Simulation summary

compound  space group  theory  formation energy [eV per atom]
orthorhombic Mn₃ZnCr₈O₁₆  C222  PBE+U  -2.31